Calculated properties

At the HSE06+BSE level, CsMgAgS2 in No. 67 shows a refractive index at 589 nm including excitonic effects of 2.309. According to HSE06+BSE, wurtzite GaN ([1-100] axis strained uniaxially by -1.2%) has a refractive index at 589 nm including excitonic effects of 2.452. Experiment gives unstrained GaN (wurtzite, P63mc) a refractive index of 2.6 (at 360 nm, near band-gap wavelength). At the HSE06+BSE level, Mg3ZnO4 in No. 123 shows a refractive index at 589 nm including excitonic effects of 1.944. At the HSE06+BSE level, Sc3Al2GaN6 in No. 156 shows a refractive index at 589 nm including excitonic effects of 2.475.